With r2SCAN+rVV10 shifted to the HSE06 gap, we obtain for C7H5ClN4O [No. 14] an index of refraction along b at a wavelength of 589 nm of 1.70, a refractive index at 589 nm in a direction 26° from the a axis of 1.79 and a RI at 589 nm (36° from the c axis) of 2.03.
With r2SCAN shifted to the HSE06 gap, we obtain for NaB3SeO7 [No. 14] a refractive index at 589 nm approximately along c* of 1.57, a refractive index at 589 nm in a direction 5° from the a axis of 1.59 and an index of refraction along b at a wavelength of 589 nm of 1.67.
Calculations on S5I2O18 [C2/c] with r2SCAN+rVV10 shifted to the HSE06 gap yield an index of refraction along b at a wavelength of 589 nm of 1.74, a refractive index at 589 nm in a direction 41° from the a axis of 1.83 and a RI at 589 nm (27° from the c axis) of 1.95.
With r2SCAN shifted to the HSE06 gap with spin–orbit coupling, we obtain for bismuth selenoiodide [No. 62] an index of refraction for a-polarized light (589 nm) of 3.69, an index of refraction along b at a wavelength of 589 nm of 4.27 and a RI at 589 nm (along c) of 4.11.
Calculations on NaIn2F7 [Cmmm] with r2SCAN shifted to the HSE06 gap yield an index of refraction for a-polarized light (589 nm) of 1.45, an index of refraction along b at a wavelength of 589 nm of 1.45 and a RI at 589 nm (along c) of 1.44.
With r2SCAN+rVV10 shifted to the HSE06 gap, we obtain for Pu3PaTl3Se8 [No. 166] an ordinary refractive index at 589 nm of 2.79 and a RI at 589 nm (along c) of 2.50.
With r2SCAN shifted to the HSE06 gap, we obtain for CrPtGeO6 [No. 102] an ordinary refractive index at 589 nm of 1.12 and a RI at 589 nm (along c) of 2.26.
With r2SCAN+U shifted to the HSE06 gap, we obtain for MnV3P6O24 [No. 1] a RI at 589 nm (vibration direction 7° from b) of 2.33, a refractive index at 589 nm in a direction 40° from the a axis of 2.41 and a RI at 589 nm (55° from the c axis) of 2.58.
Calculations on AuLaSrTe2S [No. 63] with r2SCAN+rVV10 shifted to the HSE06 gap yield an index of refraction for a-polarized light (589 nm) of 3.42, an index of refraction along b at a wavelength of 589 nm of 3.63 and a RI at 589 nm (along c) of 3.29.
Calculations on In5CuS8 [No. 111] with r2SCAN shifted to the HSE06 gap yield an ordinary refractive index at 589 nm of 2.54 and a RI at 589 nm (along c) of 2.72.
Calculations on NpMgYO6 [No. 163] with r2SCAN shifted to the HSE06 gap yield an ordinary refractive index at 589 nm of 2.21 and a RI at 589 nm (along c) of 2.13.
Calculations on BeRb2Se2 [No. 72] with r2SCAN+rVV10 shifted to the HSE06 gap yield an index of refraction for a-polarized light (589 nm) of 2.06, an index of refraction along b at a wavelength of 589 nm of 2.07 and a RI at 589 nm (along c) of 2.13.
With r2SCAN shifted to the HSE06 gap, we obtain for zirconium tetrafluoride [No. 2] a RI at 589 nm (59° from the c axis) of 1.58, a refractive index at 589 nm in a direction 36° from the a axis of 1.61 and a RI at 589 nm (vibration direction 44° from b) of 1.63.
With r2SCAN+rVV10 shifted to the HSE06 gap, we obtain for C18H13BrO2S [No. 4] a refractive index at 589 nm in a direction 3° from the a axis of 1.72, an index of refraction along b at a wavelength of 589 nm of 2.01 and a refractive index at 589 nm approximately along c* of 3.02.
With r2SCAN shifted to the HSE06 gap, we obtain for Al2CaSiO6 [No. 14] a RI at 589 nm (50° from the c axis) of 1.69, an index of refraction along b at a wavelength of 589 nm of 1.70 and a refractive index at 589 nm in a direction 35° from the a axis of 1.72. In experiments on Al2CaSiO6 (clinopyroxene, C2/c), the refractive index is 1.735 (at 589 nm, greatest principal value).
With r2SCAN+U+rVV10 shifted to the HSE06 gap, we obtain for KCuMoCl6 [C2/c] an index of refraction along b at a wavelength of 589 nm of 1.72, a RI at 589 nm (13° from the c axis) of 1.83 and a refractive index at 589 nm in a direction 16° from the a axis of 2.29.